First-principles data

At the r2SCAN meta-GGA level, tetragonal Pt5Ir2Mn4Li (P4/mmm, tetragonal) shows a B_0 of 189 GPa.

According to r2SCAN+U, CaMgO2 (C2/c) has a net spin moment of 0.00 μB per atom.

According to r2SCAN+rVV10, orthorhombic InZn2AgSe4 (Pmn2_1, orthorhombic) has a B_0 of 60 GPa.

At the rev-vdW-DF2 level, Ge2SeS (R3m) shows a net spin moment of 0.00 μB per atom.

At the PBEsol+DMFT at 600 K with a fixed double counting, paramagnetic level, tetragonal V2Ru3O10 (P4_2/mnm, tetragonal) (double counting: fixed, bands: pbesol, kelvin: 600) shows a DMFT spectral gap in the paramagnetic state of 0.0 eV, a DMFT mass enhancement of 1.70, a γ per formula unit (DMFT) of 35.9 mJ/(mol K²), a largest long-lived local moment of the paramagnet along a single axis from dynamical mean-field theory of 0.92 μ_B and a largest equal-time local moment ⟨m_z²⟩^(1/2) from dynamical mean-field theory (DMFT) of 1.76 μ_B.

According to r2SCAN meta-GGA, orthorhombic Ga2ZnSrS5 (P2_12_12_1, orthorhombic) has a V/N of 23.4 Å³/atom.

According to r2SCAN meta-GGA, the (100) surface of tetragonal Cu2SrO2 (I4_1/amd, tetragonal) has a surface energy γ of 0.74 J/m².

At the r2SCAN meta-GGA level, orthorhombic Ga3Ni6SiAs2 (Pmn2_1, orthorhombic) shows a net spin moment of 0.00 μB per atom.

According to r2SCAN meta-GGA, orthorhombic Zn2SrAsP (Pnma, orthorhombic) has a V/N of 20.9 Å³/atom.

According to r2SCAN meta-GGA, triclinic Zn2Ba3O5 (P-1, triclinic) has a net spin moment of 0.00 μB per atom.

According to r2SCAN+rVV10, the (105) surface of tetragonal ZnCuSiPSe2 (I-42d, tetragonal) has a surface energy γ of 0.76 J/m².

At the r2SCAN meta-GGA level, ZnScNb2N5 (Cmcm) shows a net spin moment of 0.00 μB per atom.